ordered GaP0.8As0.2 (100) surface in #44, 3.9 Å film by DFT (PBE) -> surface energy 0.5 J/m^2
L12 Ag3Au in Pm-3m by DFT (PBEsol) -> E_form 0.0 eV atom⁻¹
PdNiSi2 in Pmn21, (100) surface, 6.8 Å film by DFT (PBE) -> N(E) within ~0.2 eV of EF 0.400 states/eV per atom
ZrSn2S6, P substituting for S (next to 1 Sn and 2 Zr) in a sheet, 8.33% P by r2SCAN meta-GGA -> valence band maximum below the vacuum level 6.4 eV
CoVP2 in P63/mmc, (11-20) surface, 8.2 Å film by DFT (PBE) -> N(E) within ~0.2 eV of EF 0.743 states/eV per atom
ordered GeS0.5Se0.5 in #26, sheet, 3 layers by rev-vdW-DF2 -> cleavage energy 0.5 J/m^2
Zr2SnPtS8 in #12 by GFN1-xTB (tight binding) (remark: doubtful: it relaxed to a cell whose proportions differ from the given one's by over 8%) -> conduction-band effective mass 0.79 m_e
SrNi2As2, (101) film, about 8 Å thick (on the ordered crystal's own axes), with Sb for the outermost As by DFT-LDA -> WF 4.6 eV
TiMoN2 (11-20) surface in #187, 5.7 Å film by DFT-LDA -> WF 4.0 eV
TiMo2WFe8 in #156 by EAM (force field) -> V/N 13 Å3/atom
A15 Ti3Sb, Pb substitutional on Sb (PbSb), 1 in 8 by BLYP (remark: doubtful: it includes the strain energy of another functional's geometry) -> substitution energy E_sub 1.0 eV
1T-TiSe2, As substitutional on Se (AsSe), 25% As by DFT-LDA -> N(E) within ~0.4 eV of EF 0.409 states/eV per atom